Calculated properties

Crystal, System, Theory, Result
"first transition state in the aqueous cleavage of the Si-Si bond of SiH-Si at a corner of a ten-atom cage cut from silicon and capped with H, as on a (111) face (a cluster model of silicon) by OH⁻ with N(CH3)4⁺", "3 further explicit waters, etchant at 1 mol/L, its parts already together, associative path; at this point: Si-O forms", ωB97M-V/SMD//B3LYP-D4, Wiberg bond index (WBI) for the Si-Si bond to the departing group 0.90; IAO atomic charge at the Si centre 0.17 e; IAO-derived partial atomic charge on the Si being displaced 0.15 e; bond order (Wiberg) of the nascent Si–O bond 0.11
"first transition state in the aqueous cleavage of the Si-Si bond of SiF2-Si on an edge of a ten-atom cage cut from silicon and capped with H, as on a (100) face (a cluster model of silicon) by water (helped by NH3)", "3 further explicit waters, etchant at 1 mol/L, associative path; at this point: Si-O forms", ωB97M-V/SMD//B3LYP-D4, Wiberg bond index (WBI) for the Si-Si bond to the departing group 0.92; IAO atomic charge at the Si centre 1.18 e; IAO-derived partial atomic charge on the Si being displaced -0.02 e; bond order (Wiberg) of the nascent Si–O bond 0.22
second intermediate in the aqueous cleavage of the Si-Si bond of SiF3-SiH2CH3 (a cluster model of carbon-doped silicon) by water, "3 further explicit waters, in pure water, associative path; at this point: adduct", ωB97M-V/SMD//B3LYP-D4, Wiberg bond index (WBI) for the Si-Si bond to the departing group 0.86; IAO atomic charge at the Si centre 1.62 e; IAO-derived partial atomic charge on the Si being displaced 0.51 e
the intermediate in the aqueous cleavage of the Si-Si bond of Si(OH)3-SiH2CH3 (a cluster model of carbon-doped silicon) by HF, "3 further explicit waters, etchant at 1 mol/L, associative path; at this point: adduct", ωB97M-V/SMD//B3LYP-D4, Wiberg bond index (WBI) for the Si-Si bond to the departing group 0.88; IAO atomic charge at the Si centre 1.54 e; IAO-derived partial atomic charge on the Si being displaced 0.52 e; new-bond Si–F Wiberg index 0.43
the first transition state in the aqueous oxidation of the Si-Si bond of SiF3-SiH2PH2 (a cluster model of phosphorus-doped silicon) by peracetic acid, "3 further explicit waters, etchant at 1 mol/L, multistep oxidation; at this point: Si-O forms and H transfer", ωB97M-V/SMD//B3LYP-D4, Wiberg bond index (WBI) for the Si-Si bond to the departing group 0.90; IAO atomic charge at the Si centre 1.63 e; IAO-derived partial atomic charge on the Si being displaced 0.31 e; bond order (Wiberg) of the nascent Si–O bond 0.24
the third transition state in the aqueous oxidation of the Si-Si bond of SiF3-SiF3 (a cluster model of silicon) by peracetic acid, "3 further explicit waters, etchant at 1 mol/L, multistep oxidation; at this point: H transfer", ωB97M-V/SMD//B3LYP-D4, Wiberg bond index (WBI) for the Si-Si bond to the departing group 0.79; IAO atomic charge at the Si centre 1.54 e; IAO-derived partial atomic charge on the Si being displaced 1.59 e